Simulation summary

Ge9Sn2Si (Cm), -0.75% uniaxial strain along [001]
functional: GFN1-xTB (tight binding)
volume: 25.2 Å³ per atom

ZrCoO₃ (R3c, #161), on the lattice of MnZrO3
functional: PBE
net moment: 0.00 μB per atom

ordered In₀.₅Ga₀.₅N (Pmc2₁, #26), +0.75% uniaxial strain along [010]
functional: PET-MAD-S 1.6 (machine-learned potential)
volume: 13.4 Å³ per atom

ordered Mg₀.₂Cd₀.₈O (I-4, #82)
functional: MACE-MPA-0 (machine-learned potential)
shear modulus (Hill average): 22.89 GPa
Young's modulus (Hill average): 63.63 GPa
elastic constant C11: 119.6 GPa
elastic constant C12: 79.38 GPa
elastic constant C13: 89.29 GPa
elastic constant C33: 112.4 GPa

Sn₃TiSe₈ (P2/m, #10), +2.25% biaxial strain in the (100) plane
functional: vdW-DF2
remark: doubtful: it relaxed to a cell whose proportions differ from the given one's by over 8%
volume: 29.1 Å³ per atom

Mn3PtPdNi (Pmm2)
functional: PET-OMat-S (machine-learned potential)
remark: not the ground state
volume: 14.2 Å³ per atom

ordered Si₀.₁₂₅Ge₀.₈₇₅ (P3m1, #156)
functional: PBE
volume: 23.4 Å³ per atom

cubic BaTiO3 (Pm-3m), -3% biaxial strain in the (111) plane
functional: rigid-ion Morse (force field)
energy relative to the unstrained cell: 29.59 meV/atom
mean in-plane stress, positive in tension: -13.04 GPa